{"compound": "a-InGaZnO (In:Ga:Zn = 10:1:1)", "system": "O atom (bonded to 4 In; 1.88 Å from the defect) at an O vacancy holding one H (charge -1; as H on metal; the missing O was bonded to 4 In; nearest metals In at 1.7 Å, In at 1.9 Å, In at 2.2 Å, In at 3.1 Å and In at 3.7 Å)", "method": "DFT (r2SCAN)", "remark": "not checked against measurements; a learned potential made the glass; it may ionize in a larger cell; metals trap two of the electrons, and in HSE06 such forms are almost never as stable as charge +1; without the cell's charged background, about 0.2 eV higher per unit of positive charge; with the core hole its sign may differ", "initial-state O 1s core-level binding energy shift relative to the O average in the defect-free film [eV]": 0.08, "O 1s binding energy shift without final-state effects, relative to the same atom in the absence of the defect [eV]": 0.35}